Computed values

Task: estimate the r2SCAN+rVV10 result for t-phase ZrO2 (P42/nmc) with 3.12% Mg (cation-site basis) and 1.56% compensating O vacancies (O-site basis) (clamped to the polar phase's (111) plane at 0% biaxial strain, in its own lowest orientation, one quasi-random Zr31MgO63 cell).
Answer: volume per cation site 33.54 Å³ and mean in-plane stress (positive if tensile) 0.6 GPa

Q: What does HSE06 on r2SCAN+rVV10 geometries give for the (21-30) 180° domain wall in wurtzite Al0.083Ga0.917N (an IDB* with a kink every 2½ cells, whose step moves those kinks, one random arrangement of 216 sites) (remark: not checked against measurements)?
A: The wall energy is 366 mJ/m².